Simulation summary

When Al5 Ni4 Rh1 (P4/mmm) is calculated with PET-OMAD-S (machine-learned potential), the volume per atom is 12.0 Å^3/atom.
We ran SevenNet-l3i5 (machine-learned potential) on Cl2 Cs2 I2 Sn1 (I4/mmm) and found that its volume per atom is 44.6 Å^3/atom.
When ordered Mo₀.₅W₀.₅IrRh₃Ni₃ (I4̄2m) is calculated with r2SCAN+rVV10, the volume per atom is 12.8 Å^3/atom.
We ran PET-OMat-S (machine-learned potential) on As4 Cs4 Cu1 Ni3 (P1) and found that its volume per atom is 31.2 Å^3/atom.
When Ru2 W1 Zn1 (P4/mmm) is calculated with MACE-MPA-0 (machine-learned potential), the volume per atom is 14.4 Å^3/atom.
When Co1 V1 Zr1 (Imma) is calculated with GGA-PBEsol, the volume per atom is 14.5 Å^3/atom.
When Al3GaGe4O14 (P1) is calculated with GGA-PBEsol, the volume per atom is 11.7 Å^3/atom.
When Ga2 Pd1 Si1 Sr1 (C2) is calculated with GGA-PBEsol, the volume per atom is 18.9 Å^3/atom.
When SrRuSb2 (P4/nmm) is calculated with GGA-PBEsol, the volume per atom is 25.6 Å^3/atom.
When Ag1 Au1 O16 P4 Rh2 (C2/m) is calculated with GGA-PBEsol (remark: doubtful), the volume per atom is 12.0 Å^3/atom.
We ran r²SCAN on Mg3 O6 W1 (P2₁/c) and found that its volume per atom is 10.2 Å^3/atom.
We ran GGA-PBEsol on Co1 Fe4 Mn2 (R3m) (remark: doubtful) and found that its volume per atom is 10.2 Å^3/atom.